Relaxed structures from a DFT study of Cr on Ge's site at the 30° Shockley partial in Ge (Fd-3m)

They can include metastable forms and reference structures, such as a clean host or a free molecule. Learned potentials proposed many of the starting structures, and made any amorphous part.

The defect in the perfect supercell (CrGe575, charge -2, net moment 3.9 μB), relaxed in r2SCAN:
576
Lattice="20.8635 -19.6703 0 20.8635 19.6703 0 0 0 16.0607" pbc="T T T"
Ge 20.865 -17.212 0
Ge 23.181 -16.39 0.001
Ge 16.226 -13.935 0.001
Ge 23.185 -13.931 0
Ge 18.544 -13.114 0.001
Ge 25.501 -13.109 -0.001
Ge 11.59 -10.658 0
Ge 18.546 -10.655 0.001
Ge 25.509 -10.65 0
Ge 13.908 -9.837 0
Ge 20.864 -9.835 0
Ge 13.909 -7.378 0
Ge 20.865 -7.376 0
Ge 9.272 -6.557 0
Ge 16.227 -6.557 0
Ge 23.184 -6.559 -0.001
Ge 9.272 -4.098 0
Ge 16.227 -4.098 0
Ge 23.184 -4.1 0
Ge 30.135 -4.145 0.001
Ge 4.635 -3.279 0.001
Ge 11.589 -3.277 0
Ge 18.545 -3.279 0
Ge 4.636 -0.82 0
Ge 11.59 -0.818 0
Ge 18.544 -0.82 0
Ge 25.501 -0.827 0
Ge 39.409 -0.825 0.001
Ge -0.001 -0.001 0.002
Ge 6.953 0.002 0.001
Ge 13.907 0.004 0
Ge 20.863 -0.001 0
Ge 27.82 -0.008 -0.001
Ge 34.762 -0.005 0.005
Ge 6.954 2.46 -0.001
Ge 13.905 2.462 -0.001
Ge 20.861 2.458 0
Ge 27.817 2.45 0
Ge 34.77 2.454 0.001
Ge 9.27 3.284 0
Ge 16.223 3.283 -0.001
Ge 23.18 3.277 0
Ge 30.134 3.272 0
Ge 37.088 3.276 0
Ge 23.178 5.736 0
Ge 30.134 5.731 0
Ge 18.537 6.561 -0.001
Ge 25.497 6.555 0
Ge 32.452 6.553 0.001
Ge 25.497 9.013 0
Ge 20.855 9.835 0
Ge 27.816 9.833 0
Ge 13.884 9.861 -0.001
Ge 27.819 12.292 0
Ge 23.18 13.112 -0.001
Ge 23.181 15.571 0
Ge 16.193 13.062 0.061
Ge 19.702 -16.393 2.008
Ge 19.704 -13.935 2.008
Ge 26.661 -13.929 2.007
Ge 15.066 -13.115 2.008
Ge 22.022 -13.113 2.007
Ge 15.067 -10.657 2.008
Ge 22.024 -10.654 2.008
Ge 28.982 -10.645 2
Ge 10.43 -9.837 2.008
Ge 17.385 -9.836 2.008
Ge 24.342 -9.834 2.006
Ge 31.3 -9.821 1.993
Ge 10.433 -7.378 2.006
Ge 17.386 -7.377 2.008
Ge 24.345 -7.375 2.008
Ge 31.272 -7.36 1.976
Ge 12.749 -6.557 2.007
Ge 19.704 -6.558 2.008
Ge 26.666 -6.564 1.995
Ge 33.604 -6.576 1.984
Ge 5.796 -4.099 2.008
Ge 12.749 -4.098 2.007
Ge 19.705 -4.099 2.008
Ge 26.66 -4.105 2.008
Ge 33.596 -4.116 1.994
Ge 8.113 -3.277 2.008
Ge 15.067 -3.277 2.008
Ge 22.023 -3.281 2.007
Ge 28.98 -3.292 1.996
Ge 35.913 -3.293 1.996
Ge 1.161 -0.819 2.009
Ge 8.114 -0.819 2.007
Ge 15.067 -0.818 2.007
Ge 22.022 -0.822 2.008
Ge 28.977 -0.833 2.006
Ge 35.928 -0.833 2.006
Ge 3.478 0.002 2.009
Ge 10.431 0.004 2.008
Ge 17.385 0.002 2.007
Ge 24.341 -0.004 2.007
Ge 31.294 -0.009 2.005
Ge 38.243 -0.005 2.006
Ge 31.293 2.45 2.007
Ge 3.479 2.46 2.008
Ge 10.431 2.463 2.007
Ge 17.383 2.461 2.007
Ge 24.339 2.455 2.007
Ge 38.248 2.454 2.007
Ge 5.796 3.283 2.008
Ge 12.748 3.286 2.008
Ge 19.701 3.28 2.007
Ge 26.658 3.274 2.007
Ge 33.61 3.275 2.009
Ge 12.744 5.745 2.002
Ge 19.699 5.739 2.006
Ge 26.657 5.733 2.007
Ge 33.611 5.733 2.008
Ge 8.114 6.566 2.005
Ge 15.063 6.565 2.007
Ge 22.018 6.557 2.007
Ge 28.975 6.553 2.008
Ge 15.049 9.025 1.998
Ge 22.018 9.016 2.006
Ge 28.976 9.012 2.007
Ge 17.374 9.831 2.007
Ge 24.337 9.834 2.008
Ge 17.418 12.289 2.039
Ge 24.34 12.293 2.007
Ge 19.726 13.116 2.015
Ge 26.659 13.113 2.008
Ge 19.702 15.573 2.005
Ge 22.021 16.392 2.008
Ge 20.862 -17.213 4.015
Ge 23.18 -16.391 4.016
Ge 16.226 -13.937 4.015
Ge 23.182 -13.932 4.015
Ge 18.543 -13.115 4.016
Ge 25.5 -13.111 4.015
Ge 11.589 -10.657 4.015
Ge 18.545 -10.656 4.016
Ge 25.502 -10.652 4.014
Ge 13.907 -9.836 4.016
Ge 20.862 -9.835 4.016
Ge 27.82 -9.833 4.011
Ge 13.908 -7.377 4.015
Ge 20.862 -7.377 4.016
Ge 27.815 -7.374 4.013
Ge 9.275 -6.557 4.014
Ge 16.225 -6.557 4.015
Ge 23.18 -6.559 4.015
Ge 30.136 -6.564 4.005
Ge 9.274 -4.098 4.015
Ge 16.226 -4.098 4.015
Ge 23.181 -4.101 4.016
Ge 30.13 -4.106 4.012
Ge 37.081 -4.099 4.008
Ge 4.636 -3.278 4.016
Ge 11.591 -3.277 4.016
Ge 18.544 -3.279 4.015
Ge 25.5 -3.284 4.014
Ge 32.451 -3.289 4.008
Ge 4.638 -0.819 4.016
Ge 11.591 -0.818 4.015
Ge 18.544 -0.82 4.015
Ge 25.499 -0.825 4.015
Ge 32.449 -0.83 4.014
Ge 39.405 -0.823 4.014
Ge 6.955 0.003 4.016
Ge 13.908 0.003 4.016
Ge 20.863 0 4.015
Ge 27.819 -0.007 4.013
Ge 34.768 -0.009 4.013
Ge 6.955 2.462 4.015
Ge 13.907 2.462 4.015
Ge 20.861 2.458 4.014
Ge 27.816 2.452 4.015
Ge 34.77 2.451 4.015
Ge 9.272 3.284 4.015
Ge 16.225 3.281 4.016
Ge 23.18 3.277 4.015
Ge 30.134 3.273 4.015
Ge 37.087 3.274 4.015
Ge 9.272 5.743 4.013
Ge 16.221 5.74 4.014
Ge 23.179 5.735 4.014
Ge 30.134 5.732 4.015
Ge 11.589 6.565 4.013
Ge 18.541 6.557 4.016
Ge 25.497 6.555 4.015
Ge 32.452 6.554 4.016
Ge 11.581 9.024 4.007
Ge 18.539 9.016 4.014
Ge 25.498 9.013 4.015
Ge 13.902 9.838 4.014
Ge 20.859 9.835 4.016
Ge 27.816 9.833 4.015
Ge 13.893 12.295 4.004
Ge 20.875 12.294 4.023
Ge 27.822 12.292 4.013
Ge 16.213 13.113 4.018
Ge 23.19 13.112 4.021
Ge 23.182 15.572 4.015
Ge 18.538 16.388 4.013
Ge 20.86 19.669 4.015
Ge 19.701 -16.393 6.023
Ge 19.704 -13.935 6.023
Ge 26.66 -13.929 6.023
Ge 15.065 -13.116 6.023
Ge 22.021 -13.113 6.023
Ge 15.066 -10.657 6.023
Ge 22.023 -10.654 6.023
Ge 28.976 -10.648 6.023
Ge 10.43 -9.837 6.023
Ge 17.384 -9.836 6.023
Ge 24.341 -9.834 6.024
Ge 31.295 -9.831 6.023
Ge 10.432 -7.378 6.023
Ge 17.383 -7.377 6.023
Ge 24.339 -7.375 6.024
Ge 31.287 -7.372 6.023
Ge 12.749 -6.557 6.023
Ge 19.701 -6.558 6.023
Ge 26.659 -6.561 6.024
Ge 33.61 -6.562 6.023
Ge 5.798 -4.099 6.022
Ge 12.75 -4.098 6.023
Ge 19.703 -4.099 6.023
Ge 26.658 -4.102 6.023
Ge 33.603 -4.103 6.022
Ge 8.114 -3.277 6.023
Ge 15.067 -3.278 6.023
Ge 22.021 -3.28 6.023
Ge 28.978 -3.286 6.023
Ge 35.923 -3.285 6.022
Ge 1.158 -0.821 6.023
Ge 8.115 -0.818 6.023
Ge 15.067 -0.819 6.023
Ge 22.022 -0.821 6.023
Ge 28.975 -0.827 6.023
Ge 35.926 -0.826 6.023
Ge 3.476 0.001 6.023
Ge 10.432 0.004 6.023
Ge 17.385 0 6.023
Ge 24.341 -0.003 6.023
Ge 31.294 -0.008 6.023
Ge 38.245 -0.004 6.023
Ge 3.478 2.46 6.023
Ge 10.431 2.463 6.023
Ge 17.383 2.459 6.023
Ge 24.339 2.456 6.023
Ge 31.292 2.451 6.023
Ge 38.247 2.454 6.023
Ge 5.795 3.282 6.023
Ge 12.749 3.284 6.023
Ge 19.702 3.278 6.023
Ge 26.658 3.275 6.023
Ge 33.61 3.273 6.023
Ge 12.744 5.743 6.023
Ge 19.701 5.737 6.023
Ge 26.656 5.734 6.023
Ge 33.611 5.731 6.022
Ge 8.114 6.563 6.023
Ge 15.064 6.561 6.023
Ge 22.02 6.555 6.023
Ge 28.974 6.554 6.023
Ge 15.059 9.019 6.023
Ge 22.02 9.014 6.023
Ge 28.976 9.012 6.023
Ge 17.379 9.836 6.023
Ge 24.339 9.834 6.023
Ge 17.379 12.296 6.023
Ge 24.354 12.293 6.023
Ge 19.701 13.113 6.023
Ge 26.668 13.113 6.023
Ge 19.7 15.572 6.022
Ge 22.019 16.391 6.023
Ge 20.863 -17.213 8.03
Ge 23.18 -16.391 8.031
Ge 16.225 -13.937 8.03
Ge 23.182 -13.932 8.031
Ge 18.543 -13.115 8.031
Ge 25.5 -13.11 8.032
Ge 11.59 -10.658 8.03
Ge 18.545 -10.656 8.03
Ge 25.502 -10.652 8.032
Ge 13.907 -9.836 8.031
Ge 20.862 -9.835 8.031
Ge 27.82 -9.833 8.036
Ge 13.908 -7.378 8.031
Ge 20.861 -7.376 8.03
Ge 27.817 -7.373 8.034
Ge 9.274 -6.557 8.032
Ge 16.226 -6.557 8.031
Ge 23.18 -6.559 8.033
Ge 30.138 -6.564 8.043
Ge 9.273 -4.098 8.03
Ge 16.227 -4.098 8.031
Ge 23.181 -4.1 8.03
Ge 30.13 -4.106 8.034
Ge 37.081 -4.099 8.035
Ge 4.636 -3.278 8.03
Ge 11.59 -3.277 8.031
Ge 18.545 -3.279 8.032
Ge 25.5 -3.283 8.032
Ge 32.451 -3.29 8.037
Ge 4.638 -0.819 8.03
Ge 11.591 -0.818 8.031
Ge 18.545 -0.82 8.031
Ge 25.5 -0.824 8.031
Ge 32.449 -0.831 8.032
Ge 39.406 -0.823 8.031
Ge 6.955 0.003 8.03
Ge 13.908 0.003 8.031
Ge 20.863 -0.001 8.031
Ge 27.819 -0.006 8.033
Ge 34.767 -0.008 8.033
Ge 6.955 2.462 8.031
Ge 13.906 2.462 8.032
Ge 20.861 2.458 8.031
Ge 27.816 2.452 8.03
Ge 34.77 2.451 8.03
Ge 9.272 3.284 8.031
Ge 16.224 3.282 8.03
Ge 23.18 3.277 8.031
Ge 30.134 3.273 8.031
Ge 37.087 3.275 8.031
Ge 9.271 5.743 8.033
Ge 16.221 5.741 8.032
Ge 23.179 5.735 8.031
Ge 30.134 5.732 8.03
Ge 11.589 6.565 8.033
Ge 18.541 6.557 8.03
Ge 25.497 6.555 8.031
Ge 32.452 6.554 8.03
Ge 11.581 9.024 8.039
Ge 18.54 9.016 8.03
Ge 25.498 9.013 8.031
Ge 13.902 9.838 8.034
Ge 20.86 9.835 8.03
Ge 27.816 9.833 8.031
Ge 13.891 12.295 8.044
Ge 20.875 12.294 8.022
Ge 27.821 12.292 8.032
Ge 16.213 13.112 8.03
Ge 23.19 13.113 8.025
Ge 23.182 15.572 8.03
Ge 18.538 16.388 8.031
Ge 20.86 19.669 8.031
Ge 19.702 -16.393 10.038
Ge 19.704 -13.934 10.038
Ge 26.661 -13.928 10.04
Ge 15.066 -13.115 10.038
Ge 22.022 -13.113 10.039
Ge 15.068 -10.657 10.038
Ge 22.024 -10.654 10.038
Ge 28.982 -10.645 10.046
Ge 10.43 -9.837 10.038
Ge 17.385 -9.836 10.039
Ge 24.342 -9.834 10.041
Ge 10.433 -7.378 10.039
Ge 17.386 -7.377 10.038
Ge 24.345 -7.375 10.038
Ge 12.75 -6.557 10.039
Ge 19.704 -6.558 10.039
Ge 5.795 -4.099 10.037
Ge 12.749 -4.098 10.038
Ge 19.705 -4.099 10.038
Ge 26.66 -4.105 10.037
Ge 8.113 -3.278 10.038
Ge 15.067 -3.277 10.039
Ge 22.023 -3.28 10.04
Ge 28.979 -3.292 10.05
Ge 35.914 -3.292 10.046
Ge 1.161 -0.819 10.037
Ge 8.113 -0.819 10.038
Ge 15.067 -0.818 10.038
Ge 22.023 -0.822 10.038
Ge 28.977 -0.833 10.04
Ge 35.928 -0.832 10.039
Ge 3.478 0.002 10.038
Ge 10.431 0.004 10.038
Ge 17.385 0.002 10.038
Ge 24.342 -0.004 10.04
Ge 31.295 -0.009 10.043
Ge 38.244 -0.004 10.039
Ge 3.479 2.461 10.038
Ge 10.43 2.462 10.039
Ge 17.382 2.461 10.039
Ge 24.34 2.455 10.038
Ge 31.293 2.45 10.038
Ge 38.248 2.454 10.038
Ge 5.795 3.283 10.039
Ge 12.747 3.286 10.039
Ge 19.701 3.28 10.039
Ge 26.658 3.275 10.039
Ge 33.61 3.274 10.038
Ge 12.743 5.745 10.044
Ge 19.699 5.739 10.04
Ge 26.657 5.733 10.038
Ge 33.612 5.733 10.038
Ge 8.114 6.566 10.042
Ge 15.062 6.564 10.04
Ge 22.018 6.557 10.039
Ge 28.975 6.553 10.039
Ge 22.018 9.016 10.039
Ge 28.976 9.012 10.038
Ge 17.375 9.83 10.04
Ge 24.337 9.835 10.038
Ge 17.42 12.288 10.007
Ge 24.34 12.293 10.039
Ge 19.728 13.117 10.031
Ge 26.658 13.113 10.039
Ge 19.704 15.574 10.038
Ge 22.021 16.393 10.038
Ge 31.3 -9.821 10.054
Ge 31.271 -7.36 10.073
Ge 26.666 -6.564 10.051
Ge 33.602 -6.573 10.063
Ge 33.596 -4.114 10.051
Ge 15.049 9.026 10.05
Ge 20.865 -17.211 12.045
Ge 23.181 -16.39 12.046
Ge 16.227 -13.935 12.045
Ge 23.185 -13.931 12.045
Ge 18.545 -13.114 12.046
Ge 25.501 -13.108 12.048
Ge 11.59 -10.658 12.046
Ge 18.547 -10.655 12.046
Ge 25.509 -10.65 12.046
Ge 13.907 -9.837 12.046
Ge 20.865 -9.835 12.047
Ge 13.909 -7.378 12.046
Ge 20.866 -7.376 12.046
Ge 27.853 -7.366 12.05
Ge 9.272 -6.557 12.046
Ge 16.226 -6.557 12.046
Ge 23.185 -6.559 12.048
Ge 9.272 -4.098 12.046
Ge 16.227 -4.098 12.046
Ge 23.185 -4.1 12.046
Ge 30.135 -4.144 12.044
Ge 4.635 -3.278 12.045
Ge 11.59 -3.277 12.046
Ge 18.545 -3.279 12.046
Ge 25.505 -3.285 12.049
Ge 4.636 -0.82 12.046
Ge 11.59 -0.818 12.046
Ge 18.544 -0.82 12.046
Ge 25.501 -0.827 12.046
Ge 39.41 -0.824 12.043
Ge -0.001 0 12.045
Ge 6.953 0.002 12.046
Ge 13.907 0.003 12.046
Ge 20.863 0 12.046
Ge 27.82 -0.008 12.048
Ge 34.763 -0.006 12.042
Ge 6.954 2.461 12.047
Ge 13.905 2.462 12.047
Ge 20.861 2.458 12.046
Ge 27.817 2.451 12.046
Ge 34.77 2.453 12.045
Ge 9.27 3.285 12.046
Ge 16.223 3.283 12.046
Ge 23.18 3.277 12.046
Ge 30.134 3.273 12.046
Ge 37.089 3.276 12.046
Ge 16.219 5.741 12.048
Ge 23.178 5.736 12.046
Ge 30.135 5.731 12.046
Ge 11.583 6.575 12.049
Ge 18.538 6.561 12.047
Ge 25.497 6.555 12.046
Ge 32.452 6.553 12.046
Ge 25.497 9.014 12.046
Ge 20.856 9.835 12.046
Ge 27.816 9.833 12.046
Ge 27.818 12.292 12.046
Ge 16.205 13.07 11.984
Ge 23.18 13.113 12.048
Ge 23.181 15.572 12.045
Ge 18.54 16.387 12.049
Ge 27.823 -9.825 12.057
Ge 37.081 -4.11 12.056
Ge 32.447 -3.302 12.069
Ge 32.448 -0.842 12.05
Ge 9.271 5.742 12.05
Ge 11.567 9.031 12.082
Ge 18.535 9.02 12.052
Ge 13.883 9.861 12.05
Ge 13.805 12.311 12.122
Ge 20.862 12.294 12.05
Ge 30.194 -6.607 12.162
Cr 35.324 -5.955 14.048
Ge 35.876 -3.226 14.05
Ge 19.71 -16.383 14.053
Ge 19.71 -13.927 14.053
Ge 26.664 -13.93 14.053
Ge 15.066 -13.116 14.054
Ge 22.026 -13.108 14.054
Ge 15.068 -10.657 14.053
Ge 22.029 -10.65 14.053
Ge 29.01 -10.635 14.054
Ge 10.43 -9.837 14.054
Ge 17.386 -9.836 14.054
Ge 24.346 -9.831 14.054
Ge 31.288 -9.697 14.055
Ge 10.431 -7.378 14.053
Ge 17.387 -7.377 14.053
Ge 24.351 -7.373 14.054
Ge 31.719 -7.226 14.055
Ge 12.749 -6.557 14.054
Ge 19.705 -6.558 14.053
Ge 26.672 -6.566 14.054
Ge 33.56 -4.225 14.05
Ge 5.795 -4.098 14.053
Ge 12.749 -4.098 14.053
Ge 19.705 -4.099 14.053
Ge 26.67 -4.107 14.053
Ge 8.112 -3.277 14.053
Ge 15.067 -3.277 14.054
Ge 22.023 -3.281 14.054
Ge 28.992 -3.295 14.053
Ge 1.158 -0.82 14.053
Ge 8.113 -0.819 14.053
Ge 15.066 -0.818 14.053
Ge 22.023 -0.822 14.053
Ge 28.977 -0.837 14.053
Ge 35.949 -0.777 14.054
Ge 3.475 0 14.054
Ge 10.43 0.004 14.053
Ge 17.385 0.001 14.054
Ge 24.342 -0.004 14.054
Ge 31.292 -0.009 14.054
Ge 38.269 0.015 14.053
Ge 31.294 2.449 14.053
Ge 3.477 2.458 14.053
Ge 10.43 2.462 14.053
Ge 17.383 2.46 14.053
Ge 24.339 2.455 14.053
Ge 38.258 2.47 14.053
Ge 5.793 3.282 14.054
Ge 12.746 3.286 14.054
Ge 19.701 3.28 14.054
Ge 26.658 3.274 14.054
Ge 33.61 3.273 14.053
Ge 12.741 5.744 14.053
Ge 19.699 5.739 14.053
Ge 26.657 5.733 14.053
Ge 33.612 5.732 14.053
Ge 8.113 6.576 14.054
Ge 15.058 6.569 14.053
Ge 22.018 6.557 14.053
Ge 28.975 6.553 14.054
Ge 15.04 9.028 14.055
Ge 22.017 9.016 14.053
Ge 28.976 9.012 14.053
Ge 17.361 9.841 14.053
Ge 24.337 9.834 14.053
Ge 17.364 12.305 14.054
Ge 24.343 12.293 14.053
Ge 19.691 13.117 14.054
Ge 26.66 13.113 14.054
Ge 19.706 15.573 14.052
Ge 22.022 16.392 14.054
Ge 30.195 -6.607 15.947
Ge 37.079 -4.115 16.045
Ge 32.448 -3.305 16.036
Ge 11.569 9.029 16.026
Ge 13.782 12.311 15.969
Ge 27.823 -9.825 16.051
Ge 27.854 -7.367 16.057
Ge 25.504 -3.286 16.058
Ge 32.448 -0.843 16.057
Ge 9.27 5.741 16.056
Ge 16.218 5.742 16.058
Ge 11.583 6.573 16.059
Ge 18.534 9.021 16.055
Ge 20.861 12.294 16.057
Ge 18.537 16.385 16.056
